First-principles data

titania(B), (110)-oriented surface, O termination above O and Ti, from the bulk band edges by r2SCAN meta-GGA -> electron affinity (EA) 4.58 eV; vs observed: TiO2 (phase not stated): electron affinity = 4.8 eV (single crystal, (110) face, derived from measured work function minus bulk Fermi level depth, UPS and conductivity)
Cs₃NaPt₂(CN)₈·3H₂O(111̄) (space group No. 15), N termination above N and C, from the bulk band edges by HSE06 hybrid DFT -> electron affinity (EA) 3.11 eV
Ba₃SrS₄(001) (space group No. 123), SrS termination above BaS, from the bulk band edges by HSE06 hybrid DFT -> electron affinity (EA) 2.33 eV
MgB7 (space group Imma), (110) surface, ending in half a plane of B over B, from the bulk band edges by HSE06 hybrid DFT -> electron affinity (EA) 3.28 eV
johachidolite CaAlB₃O₇(201), O termination above 2 B, a half layer of Ca, 2 O and 2 O, from the bulk band edges by r2SCAN meta-GGA -> electron affinity (EA) 0.77 eV
sodium hemiphosphate(100) (space group No. 14), Na termination above O, from the bulk band edges by r2SCAN meta-GGA -> electron affinity (EA) 1.32 eV
GaRhF6 (space group R-3), (10-14) surface, ending in 2 F over GaRhF2, from the bulk band edges by HSE06 hybrid DFT -> electron affinity (EA) 5.93 eV
rokühnite (FeCl₂·2H₂O), (001)-oriented surface, Cl termination above 2 H, from the bulk band edges by r2SCAN+U+rVV10 -> electron affinity (EA) 3.53 eV
MnGeO3 (space group C2/c), (001) surface, ending in O over O and O, from the bulk band edges by HSE06 hybrid DFT -> electron affinity (EA) 3.85 eV
LaY₇O₁₂(011) (space group No. 15), 3 O termination above 6 O, from the bulk band edges by HSE06 hybrid DFT -> electron affinity (EA) 1.09 eV
Pb(OH)Cl (space group Pnma), (100) surface, ending in PbH over O, from the bulk band edges by r2SCAN meta-GGA -> electron affinity (EA) 1.79 eV
CuRuF6 (space group P-1), (1-11) surface, ending in half a plane of F over 2 F and CuRu, from the bulk band edges by r2SCAN meta-GGA -> electron affinity (EA) 6.86 eV